Calculated properties

crystal  symmetry  system  theory  remark  result  experiment
K<sub>3</sub>ClI<sub>2</sub>  P-3m1  -  WC  -  direction-averaged hole mass m<sub>h</sub> (harmonic mean) 1.197 m₀  -
Al<sub>2</sub>PAs  P3m1  -  HSE06  -  calculated energy gap 2.42 eV  -
HfTiSi4  Amm2  +1.5% uniaxial strain along [100]  LDA (VWN)  -  density of states within about 0.2 eV of the Fermi energy 0.243 states/eV per atom  -
Li2NbAsO6  R3  +3% uniaxial strain along [0001]  PBEsol  -  unit-cell edge length a 5.042 Å; c 14.39 Å; density ρ 4.365 g/cm³; average nearest-neighbour interatomic distance 1.909 Å; shortest Nb–neighbor distance in the first coordination shell 1.916 Å; first-shell Nb bond distance (max.) 2.079 Å  -
InGa<sub>3</sub>N<sub>4</sub>  Pm  uniaxial strain ε = +2% along [010]  LDA  -  CBM effective mass 0.10 m₀  -
BaSrZr<sub>2</sub>O<sub>6</sub>  R3m  +2.25% (0001) biaxial strain, out-of-plane dimension fixed  rigid-ion Morse (force field)  doubtful  total energy per atom referenced to zero strain 17.90 meV/atom; average in-plane normal stress (+ tensile, − compressive) 8.261 GPa  -
Li<sub>2</sub>GeO<sub>3</sub>  Cmc2<sub>1</sub>  under biaxial strain of +1% in the (010) plane  PBE  without LO-TO splitting  maximum zone-center phonon frequency (no LO-TO splitting) 759 cm^-1  -
Na  Im-3m  -  PBEsol  -  bulk modulus K 8 GPa  bulk modulus = 6.8 GPa (isothermal)
Ga<sub>4</sub>SbP<sub>3</sub>As<sub>2</sub>  Cm  under biaxial strain of -1% in the (001) plane  GLLB-SC  -  calculated direct band gap 0.956 eV  -
Pb<sub>2</sub>ZnS<sub>2</sub>Se  Cm  -  PET-OMat-S (machine-learned potential)  doubtful: the cell's symmetry or starting geometry may have kept it from a lower structure  V/N 25.0 Å³ per atom  -
TaNbNi<sub>2</sub>Al<sub>4</sub>  Cm  under 10 GPa  PBEsol  -  V/N 13.6 Å³ per atom  -
GeSi<sub>3</sub>  R3m  -  PBEsol  -  lowest zone-centre optic mode frequency (negative when imaginary) 88.69 cm^-1  -